Computed values

Crystal & Space group & Functional & Result \\
\hline
LaHfIr2 & No. 123 & SG4 & volume 19.2 Å³/atom \\
BaZnIn3 & No. 119 & r²SCAN & formation energy -0.43 eV/atom \\
Si6C3Sn2Ge & Fmm2 & DFT-LDA & formation energy 0.42 eV/atom \\
Sr2Au2NiO2Se2 & I4/mmm & HSE & net magnetic moment 0.00 μB/atom \\